## substitutional Ga on the Si site near the interface of SiO<sub>2</sub> on the polar faces of Al<sub>0.25</sub>Ga<sub>0.75</sub>N, depth 1.2 Å in a-SiO<sub>2</sub> from interface 2 with the N face (000-1) of Al<sub>0.25</sub>Ga<sub>0.75</sub>N, site with 1 N and 3 O neighbours
TASK results
remark: one site in one model; a metastable level in HSE06; the same calculation in HSE06 missed its lab check
ε(0/-1) − E<sub>VBM</sub>, Al<sub>0.25</sub>Ga<sub>0.75</sub>N: 0.22 eV

## SiH2(NEt2)2 adsorbed on Ge(100)-(2×1), with one Cl on each dimer atom, intact molecule, surface coverage 0.39 nm^-2
r²SCAN+rVV10 results
net charge of the adsorbed species by Bader partitioning: 0.06 e
VL shift upon adsorption: -0.24 eV

## vacant O site near the junction of Al<sub>2</sub>O<sub>3</sub> with the (001) surface of Ge, 6.0 Å into amorphous Al<sub>2</sub>O<sub>3</sub> from interface 2, the lower (001) face of Ge against Al<sub>2</sub>O<sub>3</sub>, site bonded to 3 Al
HSE06 results
remark: one site in one model; shallow levels aren't counted; includes a wider rearrangement of the stack; a lower structure may be missing
stable charge state throughout the Ge band gap: 2 e

## bare, unpassivated NiSi(010) (space group No. 62, Pnma setting, b shortest), surface Ni atom (bonded to H and 4 Si, and to Si of the adsorbate; 0.2 Å above the adsorbate-free surface's top heavy atom) beside intact adsorbed SiH3(NMe2), adsorbed at an areal density of 0.89/nm²
PBEsol ΔSCF on r²SCAN+rVV10 geometries results
remark: its lab check passed, but had no case like this; the thin slab distorts; the surface is metastable, as it has a lower form
Ni 2p3/2 CLS relative to the substrate component: 0.01 eV

## AlP (F-43m) with Te on 1.56% of the P sites (3.8×10²⁰ cm⁻³), periodic array of neutral dopants, at the undoped r2SCAN lattice, no spin-orbit coupling
HSE06 on r²SCAN geometries results
remark: not checked against measurements
E<sub>F</sub> − E<sub>C</sub> (rigid-band approximation, undoped host at the same electron concentration): 0.241 eV
DOS at the Fermi level in the rigid-band approximation (undoped host, same electron density): 2.6e+21 per eV per cm³

## hexagonal La<sub>2</sub>O<sub>3</sub> in P-3m1, H–vacancy complex (H<sub>i</sub>–v<sub>La</sub>), charge -2, C1 but nearly Cs symmetry, local vibrational mode: the highest of 3, mainly a stretch of O-H
r2SCAN results
v = 0 → 1 transition wavenumber in this mode's one-dimensional anharmonic potential: 3572 cm⁻¹
first overtone ν<sub>02</sub> (anharmonic): 6986 cm⁻¹
ν<sub>anh</sub>(0→1) with D replacing H: 2631 cm⁻¹
anharmonic H/D frequency ratio: 1.358
anharmonic frequency shift relative to the harmonic value: -4.2 %

## 3C-SiC in F-43m, interstitial C, net spin 1 μB at charge +1 and 2 μB at charge 0
HSE06 results
remark: the spin is unsure; such values missed their lab check
reorganisation energy λ for q = +1, starting at the q = 0 equilibrium geometry: 0.53 eV
Huang-Rhys parameter for charge state +1, from the relaxed geometry of charge state 0: 7.9
energy of the effective phonon mode at charge +1, 1D configuration coordinate for the +1/0 transition: 62 meV
reorganisation energy λ for q = 0, starting at the q = +1 equilibrium geometry: 0.53 eV
Huang-Rhys parameter for charge state 0, from the relaxed geometry of charge state +1: 7.9
energy of the effective phonon mode at charge 0, 1D configuration coordinate for the +1/0 transition: 62 meV

## amorphous In-Ga mixed oxide with a molar In-to-Ga ratio of 1:5, O atom (neighbours Ga at 1.83 Å (which has 4 O), Ga at 1.86 Å (4 O), Ga at 1.93 Å (4 O); 2.45 Å from the defect) at interstitial H (charge -1; as H on metal; nearest metals Ga at 1.7 Å, Ga at 1.8 Å, Ga at 2.7 Å, Ga at 3.2 Å and Ga at 3.2 Å)
LAK ΔSCF on r²SCAN geometries results
remark: not checked against measurements; a learned potential made the glass; usually not the lowest form at this charge; without the cell's charged background, about 0.2 eV higher per unit of positive charge
O 1s core-level shift (CLS) from the mean O binding energy in the pristine film: 0.15 eV

## Si<sub>2</sub>H<sub>6</sub>* → SiH<sub>3</sub>SiH<sub>2</sub>* + H* on the Si-terminated tetragonal MoSi<sub>2</sub>(112) surface with 1.8 C<sub>6</sub>H<sub>6</sub>/nm² preadsorbed, supercell area of 1.65 nm²
r²SCAN+rVV10//rev-vdW-DF2 results
remark: the same calculation in rev-vdW-DF2 missed its lab check on clean surfaces' barriers; an adsorbed state may be short-lived; DFT didn't follow the whole path
reverse barrier height, E<sub>b</sub>,rev, from products at infinite separation on the surface: 1.19 eV

## O_N point defect near the interface of SiO<sub>2</sub> on Si<sub>3</sub>N<sub>4</sub>, a-Si<sub>3</sub>N<sub>4</sub> side, 0.5 Å from interface 2, site with 3 Si nearest neighbors
HSE06 results
remark: one site in one model; this method missed its lab check
ε(0/-1) − E<sub>VBM</sub>, a-SiO<sub>2</sub>: 4.98 eV
CTL (0/-1) depth below the a-SiO<sub>2</sub> CBM: 2.49 eV

## AlAs, H–vacancy complex (H<sub>i</sub>–v<sub>As</sub>), charge 0, C2v symmetry, local vibrational mode: the 5th highest of 7, mostly of atoms other than the defect's H, in a phonon gap
r2SCAN results
remark: the cell may be too small; may depend on the cell's size and k-points
modal KE fraction (nearby Al, higher value of 2): 0.21
fraction of the mode's kinetic energy on a nearby Al atom (smaller contribution of 2 such atoms): 0.19
fraction of the mode's kinetic energy on one Al atom 1.84 Å from the defect H atom: 0.17
fraction of the mode's kinetic energy on one Al atom 1.83 Å from the defect H atom: 0.14

## splitting of surface-bound SiCl<sub>4</sub> into surface-bound SiCl<sub>3</sub> and Cl on the Co/Si-terminated (100) face of CoSi already carrying 3.4 PF<sub>3</sub> adsorbates per square nanometer, supercell area of 1.17 nm²
rev-vdW-DF2 results
remark: DFT didn't follow the whole path
TS Si···Cl distance (bond cleavage): 2.19 Å
imaginary frequency of the transition state (magnitude, rigid slab): 107 cm⁻¹
net Bader charge on the adsorbate in the activated complex: -0.10 e
ZPE(TS) − ZPE(reactant state): -0.01 eV